DFT results

An H atom (neighbours In at 1.87 Å (which has 5 O), Ga at 1.87 Å (4 O); nearest O at 2.49 and 2.68 Å) at interstitial H (charge -1; as H on metal; nearest metals Ga at 1.9 Å, In at 1.9 Å, Ga at 3.2 Å, Ga at 3.2 Å and Ga at 3.4 Å) in InGaZnO<sub>4</sub> with an amorphous structure was studied in r²SCAN (remark: such values missed their lab check, which had only other elements; a learned potential made the glass; usually not the lowest form at this charge; includes a lasting rearrangement of the glass), where its C_Q (e²qQ/h) of ²H equals 0.052 MHz and its quadrupolar asymmetry parameter η<sub>Q</sub> equals 0.23.